Computed values

formula, method, remark, electronic reaction energy [eV], reaction free energy with each gas at 1 bar (200 °C) [eV], reaction free energy with each gas at 1 bar (300 °C) [eV], reaction free energy with each gas at 1 bar (400 °C) [eV]
the reaction Ru(PF3)5(g) + 15 H2(g) → Ru(s) + 5 PH3(g) + 15 HF(g), r2SCAN+rVV10//rev-vdW-DF2, "this method missed its lab check, putting depositions too far uphill", 10.50, 7.05, 6.14, 5.26
the reaction Mo(CH2CHCH2)4(g) + 6 HCHO(g) → Mo(s) + 6 C2H2(g) + 6 CO(g) + 10 H2(g), RPBE//rev-vdW-DF2, "this method missed its lab check, putting depositions too far uphill", 13.80, 1.20, -0.93, -3.09
reaction 1/2 [RhCl(CO)2]2(g) + 1/2 SiH4(g) → Rh(s) + 1/2 SiCl2(g) + 2 CO(g) + H2(g), RPBE//rev-vdW-DF2, "this method missed its lab check, putting depositions too far uphill", 1.62, -0.18, -0.52, -0.86